* hexagonal AuO2Sc (space group P63/mmc): DFT (r2SCAN) hole effective mass in the heaviest direction 3.71 m₀, energy separation between the highest and second-highest valence bands at the VBM k-point 0.23 eV, smallest vertical gap to the next band up among states near the conduction band edge 0.83 eV, smallest energy separation to the next band among states near the valence band maximum 0.00 eV, magnitude of the exchange splitting of the conduction band edge 0.00 eV, absolute VBM offset between spin channels 0.00 eV
* tetragonal ClOY: DFT (r2SCAN) hole effective mass in the heaviest direction 3.19 m₀, energy separation between the highest and second-highest valence bands at the VBM k-point 0.00 eV, smallest vertical gap to the next band up among states near the conduction band edge 0.22 eV, smallest energy separation to the next band among states near the valence band maximum 0.00 eV, average effective mass of the heavier carrier (r2SCAN) 1.61 m₀, electron–hole mass asymmetry at the r²SCAN level (larger mean mass divided by smaller) 3.00
* Zn2P2S6 (space group C2/m): r²SCAN+rVV10 hole effective mass in the heaviest direction 5.71 m₀, energy separation between the highest and second-highest valence bands at the VBM k-point 0.74 eV, minimum direct CB1–CB2 splitting near the CBM 1.14 eV, smallest energy separation to the next band among states near the valence band maximum 0.40 eV
* rhombohedral INSr2 (space group R-3m): r²SCAN+rVV10 (remark: or more) hole effective mass in the heaviest direction 50 m₀
* rhombohedral CaMg3Te4 (space group R-3m): r²SCAN+rVV10 hole effective mass in the heaviest direction 1.34 m₀, energy separation between the highest and second-highest valence bands at the VBM k-point 0.13 eV, smallest vertical gap to the next band up among states near the conduction band edge 0.84 eV, smallest energy separation to the next band among states near the valence band maximum 0.04 eV
* orthorhombic ordered Ga0.2Al0.8SbO4 (space group Cmmm): DFT (r2SCAN) hole effective mass in the heaviest direction 2.63 m₀, energy separation between the highest and second-highest valence bands at the VBM k-point 0.32 eV, smallest vertical gap to the next band up among states near the conduction band edge 0.58 eV, smallest energy separation to the next band among states near the valence band maximum 0.08 eV, magnitude of the exchange splitting of the conduction band edge 0.00 eV, absolute VBM offset between spin channels 0.00 eV
* tetragonal BiIS (space group P4/nmm): r²SCAN+rVV10 (remark: or more) hole effective mass in the heaviest direction 50 m₀
* Li3PbI5 (space group Cm): r²SCAN+rVV10 hole effective mass in the heaviest direction 1.48 m₀, energy separation between the highest and second-highest valence bands at the VBM k-point 0.59 eV, smallest vertical gap to the next band up among states near the conduction band edge 0.88 eV, smallest energy separation to the next band among states near the valence band maximum 0.44 eV, limited electron density-of-states effective mass 1.11 m₀
* Bi4I3Br (space group Cm): r²SCAN+rVV10 hole effective mass in the heaviest direction 6.85 m₀, energy separation between the highest and second-highest valence bands at the VBM k-point 0.43 eV, smallest vertical gap to the next band up among states near the conduction band edge 0.40 eV, smallest energy separation to the next band among states near the valence band maximum 0.31 eV, larger of the average electron and hole effective masses 0.81 m₀
* rhombohedral Ca2CdLi6O6 (space group R-3): DFT (r2SCAN) hole effective mass in the heaviest direction 8.87 m₀, energy separation between the highest and second-highest valence bands at the VBM k-point 0.10 eV, smallest vertical gap to the next band up among states near the conduction band edge 2.59 eV, smallest energy separation to the next band among states near the valence band maximum 0.00 eV
* monoclinic In2S2Se2Zn (space group C2): DFT (r2SCAN) hole effective mass in the heaviest direction 4.53 m₀, valence-band DOS effective mass 0.89 m₀, energy separation between the highest and second-highest valence bands at the VBM k-point 0.20 eV, smallest energy separation to the next band among states near the valence band maximum 0.12 eV
* monoclinic KOTl (space group C2/m): DFT (r2SCAN) hole effective mass in the heaviest direction 2.51 m₀, energy separation between the highest and second-highest valence bands at the VBM k-point 1.28 eV, smallest vertical gap to the next band up among states near the conduction band edge 1.60 eV, smallest energy separation to the next band among states near the valence band maximum 0.91 eV, magnitude of the exchange splitting of the conduction band edge 0.00 eV, absolute VBM offset between spin channels 0.00 eV